Calculated properties

formula; symmetry; system; observed; functional; bulk modulus B0 [GPa]
chalcopyrite MgSiAs2; I-42d; -; -; r2SCAN+D3(BJ); 69
intermetallic NbCo2Ni; P4/mmm, #123; -; -; PET-OMat-S (machine-learned potential); 178
Hg2SeTe; P-4m2; on the lattice of Cd2SeTe; -; GGA-PBE; 42
PbSi3Ge4; Amm2, #38; -; -; GGA-PBE; 55
titanium aluminum carbide (TiAlC2); P4/mmm, #123; -; -; rev-vdW-DF2; 217
Fe; Fm-3m; -; Fe (Im-3m): bulk modulus 168.3 GPa (300 K); MACE-MPA-0 (machine-learned potential); 64
1T-PtS2; -; -; -; r2SCAN+D3(BJ); 51
ordered Sn0.5Si0.5O2; F-43m, #216; -; -; GGA-PBE; 96
MgAs2O6; P-42_1m, #113; -; -; MACE-MPA-0 (machine-learned potential); 141
ordered InSb0.2As0.8; I-4m2, #119; -; -; PET-OMat-S (machine-learned potential); 46
thallium rubidium hydride (TlRbH2); P4/mmm, #123; -; -; r2SCAN meta-GGA; 21
Ge2Si; Imm2; -; -; GGA-PBEsol; 78
ordered Sc0.25Ga0.25Al0.5N; P4/mmm, #123; -; -; PET-OMat-S (machine-learned potential); 214
Cd3HgS2Se2; Pmm2; -; -; PET-OMat-S (machine-learned potential); 48
strontium barium fluoride (SrBa2F6); P-3m1, #164; -; -; GGA-PBEsol; 64
ordered CuGaS1.5Se0.5; Pc, #7; -; -; PET-OMat-S+D3(BJ) (machine-learned potential); 81
wurtzite GaAs; P63mc; -; GaAs (F-43m): bulk modulus 75.5 GPa (300 K, adiabatic); GGA-PBEsol; 69
strontium hafnium tin oxide (Sr3HfSn2O9); P4/mmm, #123; -; -; MACE-MPA-0 (machine-learned potential); 147
HfGeO4; Cmmm, #65; -; HfGeO4 (I41/a): bulk modulus 242 GPa; SevenNet-l3i5 (machine-learned potential); 210
B20 PtAl; -; -; -; MEAM (force field); 220
PdMg; P4/mmm; -; -; GGA-PBEsol; 107
L21 MnCo2Sb; -; -; -; PET-OMat-S (machine-learned potential); 151
marcasite-type FeP2; Pnnm; -; -; GGA-PBEsol; 201
L12 MgAg3; Pm-3m, #221; -; -; CHGNet 0.3.0 (machine-learned potential); 57
CsAgO; Cmcm; -; -; MACE-MPA-0+D3(BJ) (machine-learned potential); 24
ZrPtGe; F-43m; -; -; DFT-LDA; 168
Ba2FeWO6; Fm-3m; -; -; MACE-MPA-0 (machine-learned potential); 114
copper telluride (CuTe); F-43m, #216; -; -; GGA-PBE; 55
lead palladium arsenide (Pb2Pd3As); R-3m, #166; -; -; PET-MAD-S 1.6 (machine-learned potential); 102
intermetallic YZrPt2; Amm2, #38; -; -; SevenNet-0 (machine-learned potential); 120
ordered Al0.8In0.2N; R-3m, #166; -; -; GGA-PBEsol; 242
ordered SnGe1.5Si0.5N4; Cm, #8; -; -; GGA-PBEsol; 215